| Compound | Space group | Method | Result |
|---|---|---|---|
| Y₂Ni₄In₃ | Cmce | r2SCAN | resistivity × MFP, worst axis 21.0 ×10⁻¹⁶ Ω m² |
| CuS₂ (copper disulfide) | Pnnm | r2SCAN | resistivity × MFP, worst axis 15.0 ×10⁻¹⁶ Ω m² |
| TiCo₆As₄ | P6̄m2 | r2SCAN | resistivity × MFP, worst axis 63.2 ×10⁻¹⁶ Ω m²; current spin polarisation P 44 % |
| Au₆ZnGa₂ | C2/m | r2SCAN | resistivity × MFP, worst axis 18.4 ×10⁻¹⁶ Ω m² |
| BaZn₄Sn₃ | P4/mmm | r2SCAN | resistivity × MFP, worst axis 30.7 ×10⁻¹⁶ Ω m² |
| ordered CaAu₂In₀.₅Ga₁.₅ | P4̄m2 | r2SCAN | resistivity × MFP, worst axis 23.8 ×10⁻¹⁶ Ω m² |
| Cr₃Rh₄Ge | I4/mmm | r2SCAN | resistivity × MFP, worst axis 23.3 ×10⁻¹⁶ Ω m² |
| CeIr₅ | P6/mmm | r2SCAN | resistivity × MFP, worst axis 11.4 ×10⁻¹⁶ Ω m²; current spin polarisation P -7 % |
| Tb₂B₂C₃ | Cmmm | r2SCAN | resistivity × MFP, worst axis 31.6 ×10⁻¹⁶ Ω m² |
| Ti₃V₂Ga₆ | Pmmn | r2SCAN | resistivity × MFP, worst axis 32.4 ×10⁻¹⁶ Ω m² |
| ScNi6Si6 | P6/mmm | r2SCAN | resistivity × MFP, worst axis 24.0 ×10⁻¹⁶ Ω m² |
| Y3Cu7Zn2 | R-3m | r2SCAN | resistivity × MFP, worst axis 18.7 ×10⁻¹⁶ Ω m² |
| ordered Hf₀.₅Zr₀.₅CuSi₂ | P4mm | r2SCAN | resistivity × MFP, worst axis 22.3 ×10⁻¹⁶ Ω m² |
| Hf2SiAs3 | P-4m2 | r2SCAN | resistivity × MFP, worst axis 68.6 ×10⁻¹⁶ Ω m² |
| Mn₂N (dimanganese nitride) | P4₂/mnm | r2SCAN | resistivity × MFP, worst axis 32.8 ×10⁻¹⁶ Ω m² |
| Sr2Au3Ga | Fmmm | r2SCAN | resistivity × MFP, worst axis 25.8 ×10⁻¹⁶ Ω m² |